* a free-standing (001) film of 6 cation layers cut from polar orthorhombic (Pca21) HfO2, polar axis c, 1×2 cell, with 2 × (OH⁻ added on the positive face and H⁺ added on the negative face), doped with 1 Nb for Hf and 1 N for O per 52 Å² cell, dopants in the outermost cation layer at the polarization's negative face: r2SCAN+rVV10 (remark: this method missed its lab check) segregation energy from the film's middle (negative if favorable) -1.147 eV per Nb